{"compound": "tungsten", "space_group": "Pm-3n", "system": "Ni_W center (12-fold site), substituted fraction x = 1/32", "method": "DFT (PBEsol)", "substitutional energy [eV]": 0.40}
{"compound": "ordered Sb2S0.5Te2.5", "space_group": "Pm", "system": "Br_Te center (site 2 of 5), substituted fraction x = 1/20", "method": "optB88-vdW", "remark": "doubtful: it includes the strain energy of another functional's geometry", "substitutional energy [eV]": -0.77}
{"compound": "Ca3NTe", "space_group": "R-3m", "system": "Se_Te center, substituted fraction x = 1/7", "method": "r2SCAN meta-GGA", "substitutional energy [eV]": -0.06}
{"compound": "Zn2SiO5", "space_group": "Cm", "system": "Cu_Zn center, substituted fraction x = 1/8", "method": "r2SCAN+D3(BJ)-ATM", "substitutional energy [eV]": 2.42}
{"compound": "Ga3AlSb4", "space_group": "P-4m2", "system": "Zn substituting for Ga (site 1 of 2), 1 in 12", "method": "PET-OMAD-S (machine-learned potential)", "substitutional energy [eV]": 0.40}
{"compound": "ZnSn2", "space_group": "I4/mcm", "system": "Ga_Zn center, substituted fraction x = 1/8", "method": "optPBE-vdW", "substitutional energy [eV]": 0.06}
{"compound": "theta-CuGa2", "system": "Zn_Cu center, substituted fraction x = 1/8", "method": "DFT-LDA", "remark": "doubtful: it includes the strain energy of another functional's geometry", "substitutional energy [eV]": 0.49}
{"compound": "Pb6S5Se", "space_group": "P-3m1", "system": "Te_S center (site 2 of 3), substituted fraction x = 1/15", "method": "AM05", "remark": "doubtful: it includes the strain energy of another functional's geometry", "substitutional energy [eV]": 0.61}
{"compound": "fluorite calcium fluoride", "system": "Bi_Ca center, substituted fraction x = 1/8", "method": "r2SCAN meta-GGA", "substitutional energy [eV]": 8.67}
{"compound": "Mg2ZnS2Se", "space_group": "Cmc2_1", "system": "Bi_Zn center, substituted fraction x = 1/8", "method": "BLYP", "remark": "doubtful: it includes the strain energy of another functional's geometry", "substitutional energy [eV]": 3.04}
{"compound": "Sn3Ge2Si", "space_group": "Pmm2", "system": "Al_Si center (site 1 of 2), substituted fraction x = 1/4", "method": "PET-MAD-S 1.6 (machine-learned potential)", "substitutional energy [eV]": -0.26}
{"compound": "CaV2O5", "space_group": "P2_1/m", "system": "Se_O center (next to 3 V), substituted fraction x = 1/20", "method": "r2SCAN meta-GGA", "substitutional energy [eV]": 4.95}